Simulation summary

Formula  Symmetry  System  Theory  Remark  Substitutional energy [eV]
Ca2Ga2O5  Ima2  point defect P(Ga) (6-fold site), on 1 of 8 sublattice sites  hybrid DFT (HSE06)  -  2.8
D022 NbPd3  -  point defect Ga(Nb), on 1 of 9 sublattice sites  DFT (r2SCAN)  -  0.0
Hf3Zr4CN6  P1  point defect O(N) (site 1 of 6), on 1 of 12 sublattice sites  DFT (PBEsol)  -  -1.2
BaSe3  Cmcm  P substituting for Se (5-fold site), 1 in 24  DFT (PBEsol)  -  1.6
Hf3MoC4  P-1  Si substituting for C (next to 5 Hf and 1 Mo), 1 in 16  MS-PBEl  doubtful: it includes the strain energy of another functional's geometry  3.4
TiMo3S7Se  Pm  Te substituting for S (site 6 of 7), 1 in 28  rVV10  -  1.5
Ti4AlGeC2  P-6m2  point defect As(Ge), on 1 of 4 sublattice sites  DFT (PBEsol)  -  -0.2
In3GaAs4  Amm2  Ge substituting for As (site 4 of 5), 1 in 16  MACE-MPA-0 (machine-learned potential)  -  0.8
CuBC4N4  P-43m  point defect Ir(Cu), on 1 of 4 sublattice sites  r2SCAN+SOC  -  1.9
ZrNbCo4  F-43m  point defect Sc(Zr), on 1 of 4 sublattice sites  DFT (PBEsol)  -  0.0
Zr6PdSn2  P31m  point defect Bi(Sn), on 1 of 6 sublattice sites  PET-OMat-S (machine-learned potential)  -  0.5
HfSnS2Te2  P3m1  point defect As(Te) (site 4 of 4), on 1 of 12 sublattice sites  r2SCAN+D3(BJ)+SOC  doubtful: it includes the strain energy of another functional's geometry  0.7
B2 VRu  Pm-3m  Mo substituting for Ru, 1 in 16  SOGGA  -  -0.6
InGa5As3Sb3  P1  point defect Hg(Ga) (site 4 of 5), on 1 of 20 sublattice sites  DFT (LDA)  doubtful  0.9
Ti5C3P2  R-3m  B substituting for C (site 1 of 2), 1 in 12  DFT (r2SCAN)  -  1.0
BaWN3  P1  S substituting for N (site 5 of 6), 1 in 18  AM05  doubtful: it includes the strain energy of another functional's geometry  0.5
AuGeAs2  I-42d  point defect Ag(Au), on 1 of 8 sublattice sites  DFT (r2SCAN)  -  0.2
MoVSe4  Pmma  point defect Bi(Se) (next to 1 Mo and 2 V), on 1 of 16 sublattice sites  r2SCAN+rVV10  -  1.8
Hf5Rh4Zn  P4/mmm  point defect Nb(Hf) (site 1 of 3), on 1 of 20 sublattice sites  PET-MAD-S 1.6 (machine-learned potential)  -  1.2
RbSb2Se4  P-1  As substituting for Se (site 3 of 4), 1 in 24  DFT (PBEsol)  doubtful: this method may have relaxed the cell to another structure than the given one  1.5
Pt2Bi3Te  P-3  point defect Pb(Pt) (next to 6 Bi), on 1 of 12 sublattice sites  vdW-DF3-opt1  doubtful: it includes the strain energy of another functional's geometry  1.4
PtPdCuSn  I-4m2  point defect Ga(Pt), on 1 of 8 sublattice sites  optPBE-vdW  doubtful: it includes the strain energy of another functional's geometry  1.2
VNi2Si3  P-4m2  Mo substituting for V, 1 in 4  r2SCAN-L  doubtful: it includes the strain energy of another functional's geometry  0.9
KHgC2N2I  Cmcm  point defect Ga(Hg), on 1 of 6 sublattice sites  DFT (r2SCAN)  -  0.5